Calculated properties

MS-B86bl predicts that a neutral Cu vacancy defect (VCu) in Al1 Cu2 Pt2 (space group R-3m) (35-site supercell) has a density of states within about 0.4 eV of the Fermi level of 0.600 states/eV per atom.

PBEsol predicts that Co1 Fe1 Mn8 Pt6 (space group Fmmm) (remark: not the ground state) has a mean distance from Co to its 14 nearest neighbours of 2.757 Å.

r2SCAN+rVV10 gives a neutral Pb-on-S antisite (PbS) (site 3 of 3) in Pb7 S3 Se1 Te3 (space group Cm) (42-site supercell, all Δμ = 0 relative to the elemental phases) (remark: doubtful: it includes the strain energy of another functional's geometry) a formation energy of 3.05 eV.

r2SCAN+rVV10 gives Ga incorporated on the Co sublattice (GaCo) in Co1 Fe3 Nb2 (space group R-3m) (1/4 substitution) a density of states within about 0.4 eV of the Fermi level of 1.017 states/eV per atom, a spin polarisation near the Fermi level of 19.22 %, a net spin moment of the cell of 32.73 μB and a largest spin moment on one atom of 2.529 μB.

HSE06 gives Se incorporated on the O sublattice (SeO) (next to 2 Ge) in Gd1 Ge2 Mn1 O7 (space group Cmme) (1/28 substitution) a theoretical gap between filled and empty levels of 1.948 eV, a net spin moment of the cell of 44 μB and a largest spin moment on one atom of 6.931 μB.

HISS gives the Br3 Cd1 Tl1(001) surface (space group Pnma) (15.2 Å slab) an electron affinity of 3.24 eV.

LDA gives the Au2 Sn1 Sr1 Zn1(100) surface (space group I-4m2) (4.4 Å slab) a work function of 3.54 eV.

PET-MAD-S 1.6 (machine-learned potential) predicts that the (11-20) surface of Ru3PtAl4 (space group R-3m) (8.4 Å film) has a surface energy of 2.41 J/m².

r2SCAN gives Mn1 Si1 Sr1 (space group P4/nmm) a density of states within about 0.2 eV of the Fermi level of 0.521 states/eV per atom, a spin polarisation near the Fermi level of -28.73 % and a largest spin moment on one atom of 2.540 μB.

When HgSe (F-43m) is measured, the band gap is 0.0 eV (zero-gap material). PBE0 predicts that HgSe (space group Pnma) has a theoretical widest gap near the Fermi level of 1.534 eV and a theoretical gap between filled and empty levels of 1.534 eV.

r2SCAN predicts that the La1 Ni3 Si2(10-10) surface (space group P6₃/mmc) (6.8 Å slab) has a surface energy of 1.89 J/m².

HSE06 gives the In1 Pt3 Rh1(001) surface (space group Cmcm) (7.9 Å slab) (remark: doubtful: it includes the strain energy of another functional's geometry) a surface energy of 1.82 J/m².

r2SCAN predicts that a neutral Ti vacancy defect (VTi) (6-fold site) in Ga3 Ti5 (space group C2/c) (32-site supercell) has a density of states within about 0.4 eV of the Fermi level of 0.661 states/eV per atom, a spin polarisation near the Fermi level of -1.28 %, a net spin moment of the cell of 16.27 μB and a largest spin moment on one atom of 0.835 μB.

PBEsol predicts that the Cu1 Ge2 Sr2(001) surface (space group C2/m) (9.9 Å slab) has a density of states within about 0.2 eV of the Fermi level of 0.852 states/eV per atom.

r2SCAN predicts that vanadium incorporated on the Hf sublattice (site 1 of 2) in C4 Hf1 Ta2 W1 (space group R3m) (25% V-doped) has a density of states within about 0.4 eV of the Fermi level of 0.329 states/eV per atom.

HSE06 gives Nb1 Pd2 (space group Immm) a density of states within about 0.4 eV of the Fermi level of 0.496 states/eV per atom.

PBEsol+DMFT gives N1 Nb3 Si1 (space group Cmcm) a largest lasting moment of a d shell in the paramagnet of 0.071 μB, a largest instantaneous moment of a d shell of 1.693 μB and a mass enhancement of the quasiparticles of 1.094.

r2SCAN gives Sc2InSi2 (space group P4/mbm) a density of 4.627 g/cm³, a mean distance to the nearest neighbour of 2.598 Å, a lattice constant a of 6.891 Å, a lattice constant c of 3.943 Å and a mean distance from In to its 4 nearest neighbours of 2.750 Å.

optPBE-vdW predicts that Ag1 S1 Se1 Y1 (space group P2₁) (remark: without LO-TO splitting) has a highest zone-center phonon of 274 cm⁻¹.

BEEF-vdW gives Sc8 Se1 (space group P-62m) a density of states within about 0.4 eV of the Fermi level of 1.210 states/eV per atom.

r2SCAN gives the Co1 Cu2(001) surface (space group P2/m) (6.2 Å slab) a magnetic moment of 0.58 μB per atom.

N12 gives the Hf3 Mg3 Zr1(0001) surface (space group P6₃/m) (4.9 Å slab) a work function of 3.62 eV.

r2SCAN predicts that a neutral Pd vacancy defect (VPd) in Ca1 Co1 Ge2 Pd1 (space group I-4m2) (25-site supercell) has a mean outward shift of the defect site's first shell of neighbours of -0.363 Å and a largest shift of a host atom of 0.374 Å.

r2SCAN gives Ge incorporated on the Cu sublattice (GeCu) (site 2 of 2) in Ba1 Cu3 O4 (space group Cmmm) (1/12 substitution) a lattice constant a of 5.535 Å, a lattice constant b of 11.13 Å, a lattice constant c of 3.910 Å, a mean distance from the doped site to its 4 nearest neighbours of 1.813 Å and a change in volume per atom of 0.794 %.